DFT results

Sn3SiGe2N8 (#6) | DFT-PBEsol | energy of mixing ΔE_mix (reference states: Si2GeN4 and Sn2GeN4, both in space group P21/m) 56.18 meV per atom